Calculated properties

formula, symmetry, system, theory, ionization energy [eV], experiment
CaGa2As2, "R-3m, #166", "(11-20)-oriented surface, slab thickness = 8.1 Å", HSE06 hybrid DFT, 3.9, -
K2PdC2, "P-3m1, #164", "(11-20)-oriented surface, slab thickness = 7.8 Å", GGA-PBE, 3.0, -
ordered Mg0.5Zn0.5O, "P4/mmm, #123", "(110)-oriented surface, slab thickness = 8.5 Å", HSE03, 5.4, -
B2 rubidium iodide, -, "(110)-oriented surface, slab thickness = 18.5 Å", PBEsol+D3, 4.8, RbI (Fm-3m): ionisation energy = 7.3 eV (photoemission threshold)